HSE06 at r2SCAN's lattice gives S on As's site next to a vacancy of Ga in zinc-blende GaAs (space group F-43m) (charge -2, C3v symmetry) a S–Ga separation averaged over 3 neighbours of the defect's sulfur atom (64-site supercell, single-k-point sampling) of 2.378 angstrom.